- gallium nitride, (Sc_Ga + V_N) complex, charge +2, spin 1/2, about Cs symmetry, nucleus: Ga with 3 N at 1.88 to 1.90 Å, 3.34 Å from the atom with the most spin, mean of 2 alike: HSE06 (remark: the isotropic part lacks core polarization) isotropic ⁶⁹Ga hyperfine coupling a 18.5 MHz, axial ⁶⁹Ga hyperfine coupling b (A∥ = a + 2b) 27.7 MHz